Simulation summary

Compound  Case  Method  Remark  Energy of the heaped or upright form less the flat-lying form [eV]
cluster of 6 Au atoms on a WSe$_{2}$ monolayer  prior to any reaction with the substrate  r²SCAN+rVV10  this method missed its lab check; the flat form isn't level  -0.05
a 4-atom Ru cluster on bare AlN(10-10)  unreacted with the surface  r²SCAN+rVV10  this method missed its lab check; a larger cell may hold a lower, longer shape; its magnetic state differs between methods  0.41
Ir2 cluster on Co(0001)  prior to any reaction with the substrate  RPBE  the same calculation in r2SCAN+rVV10 missed its lab check  2.35
a 4-atom Ag cluster on Ru(0001), with a quarter layer of O in hcp hollows (2×2)  unreacted with the surface  GGA-PBEsol  the same calculation in r2SCAN+rVV10 missed its lab check  0.21
a 6-atom W cluster on bare TiN(100)  unreacted with the surface  r²SCAN+rVV10  this method missed its lab check; a larger cell may hold a lower, longer shape; the program warned about an electronic state  0.23
cluster of 4 Rh atoms on the bare GaN(10-10) surface  prior to any reaction with the substrate  r²SCAN+rVV10  this method missed its lab check; a larger cell may hold a lower, longer shape  0.20
Pt2 cluster on Cu(100)  prior to any reaction with the substrate  r²SCAN+rVV10  this method missed its lab check  2.92
cluster of 4 W atoms on a MoTe$_{2}$ monolayer  prior to any reaction with the substrate  rev-vdW-DF2  the same calculation in r2SCAN+rVV10 missed its lab check; rests on an intact structure that is metastable against reacting with the surface  -0.84